Calculated properties

Tc_{Ti} in tetragonal TiSrO3 (charge +2, spin 1/2, about C1 symmetry, nucleus: Sr with 12 O at 2.65 to 2.87 Å, 3.42 Å from the atom with the most spin) was studied in r²SCAN on HSE06 geometries (remark: some of the distortion may be the host's own), where its quadrupole coupling eQVzz/h of ⁸⁷Sr equals 11.8 MHz and its net spin on the atom (in its Voronoi cell) equals 0.001 electrons.